Al3 Ru2 (I4/mmm), randomly located ruthenium vacancy defects (V_Ru), concentration 30% on the ruthenium sublattice, 12.0 per 100 sites overall, frozen ions, orientationally averaged by r²SCAN + Kubo-Greenwood on PBEsol geometries (remark: not checked against measurements) => residual electrical resistivity 165 uOhm cm, specific residual resistivity of the defects ρ0/c 14 μΩ cm per % of sites
a-HfO2 with an OH site density of 6.7 sites/nm², reaction C5H13O3Si* + H2O → C5H14O3Si + OH* at a full inhibitor layer of trimethoxy(propyl)silane (bound by Si(nPr)(OMe)3 + H* → SiC5H13O2* + CH4O; 2.5 per nm²), surface cell area 1.19 nm², p = 10 Pa by transition-state theory on HSE06-D3(BJ)//r²SCAN+rVV10 (remark: r2SCAN+rVV10 missed its lab check on layers' densities and losses; one patch of a glass that a learned potential made; the loss may only thin the layer) => log10 of the net rate per site in s⁻¹ at 150 °C, ignoring competing reactions -2.9, log10 of the net rate per site in s⁻¹ at 250 °C, ignoring competing reactions -2.3, log10 of the net rate per site in s⁻¹ at 350 °C, ignoring competing reactions -1.9, log10 of the net rate per site in s⁻¹ at 450 °C, ignoring competing reactions -1.5
gas-phase ligand exchange Cu(iPr-amd) + Al(CH3)2Cl → CuCl + Al(iPr-amd)(CH3)2, iPr-amd: N,N'-diisopropylacetamidinate by transition-state theory with Eckart tunneling on PW6B95-D3(BJ)//ωB97X-D3(BJ) (remark: not checked against measurements; in ωB97M-V at 300 °C it's limited by collisions, so only an upper bound; overstated, as the saddle lies below the reactants; the pair may be trapped as a complex) => base-10 logarithm of the limiting high-pressure rate constant k∞ in cm³ molecule⁻¹ s⁻¹ at 100 °C -9.6, base-10 logarithm of the limiting high-pressure rate constant k∞ in cm³ molecule⁻¹ s⁻¹ at 200 °C -9.5, base-10 logarithm of the limiting high-pressure rate constant k∞ in cm³ molecule⁻¹ s⁻¹ at 300 °C -9.5, base-10 logarithm of the limiting high-pressure rate constant k∞ in cm³ molecule⁻¹ s⁻¹ at 400 °C -9.4
gas-phase reaction P(tBu)3 → PH(tBu)2 + Me2C=CH2 by r²SCAN-D4//PBE0-D3(BJ) (remark: not checked against measurements) => one-step enthalpy of the transition state relative to the reactants at 298 K 250.3 kJ mol⁻¹
polar orthorhombic (Pca21) ZrO2 with Ce on 3.12% of the cation sites, fully relaxed, one Zr31CeO64 special quasirandom structure (SQS), single-domain, x_1 along the long axis and x_3 along P, with P referenced to fluorite by r²SCAN+rVV10 (remark: not checked against measurements) => elastic modulus C11 371 GPa, elastic modulus C22 385 GPa, elastic modulus C33 371 GPa, elastic modulus C23 127 GPa, elastic modulus C13 111 GPa, elastic modulus C12 147 GPa
C atom migration along the coincidence-matched Rh(111)/TiN(111) heterointerface with Ti-terminated TiN, 16:13 coincidence cell, rotation angle 13.9°, TiN strained by -0.4% and -0.4% by RPBE (remark: the same calculation in r2SCAN missed its lab check; an idealized interface; metastable, as the host can rebuild around the defect) => energy change on segregation from the lowest-energy site in bulk Rh (negative if energetically favourable) -0.70 eV
Hdmap adsorbed on Ni-terminated δ-Ni2Si(100) (axes b < a < c), Hdmap: 1-dimethylamino-2-propanol by rev-vdW-DF2 => smallest bond length between O of the adsorbate and Ni of the surface 2.08 Å, smallest bond length between N of the adsorbate and Ni of the surface 2.07 Å, longest C-C bond length in the adsorbate 1.53 Å, C–O bond distance in the adsorbate 1.47 Å, maximum C–N bond distance in the adsorbate 1.49 Å
InGaZnO4 (amorphous, low density, 4.75 g/cm³), O atom (bonded to 2 In, 1 Ga and 1 Zn; 2.56 Å from the defect) at interstitial H (charge +1; as a hydroxyl; nearest metals In at 2.5 Å, In at 2.5 Å, Zn at 2.6 Å, In at 2.7 Å and In at 2.7 Å) by r2SCAN (remark: not checked against measurements; a learned potential made the glass; without the cell's charged background, about 0.2 eV higher per unit of positive charge; with the core hole its sign may differ) => ΔEB(O 1s, initial state) with respect to the pristine-film O average 0.59 eV, O 1s binding energy shift without final-state effects, relative to the same atom in the absence of the defect 0.10 eV